Calculated properties

- Li2 N2 Zr1 (space group No. 164), element: Li: r²SCAN binding energy of the loosest Li atom 2.56 eV, voltage for the loosest Li atom 2.56 V, volume that the loosest Li atom takes up 0.8 Å³, change of the cell's net moment with one Li atom removed 0.84 μB